With r2SCAN+rVV10, we obtain for Tl3NbO4 (space group R3m) a net spin moment of 0.00 μ_B/atom. With PBE, unrelaxed, we obtain for CuHgO2 (space group I41/a) an average altermagnetic spin splitting (PBE) of 0.082 eV, a max. AM spin splitting (DFT-PBE) of 0.34 eV and a max. site magmom (PBE) of 0.45 μB.